DFT results

Within PET-OMAD-S (machine-learned potential), W2MoGe6 (C222) is found to have a volume of 15 Å³ per atom.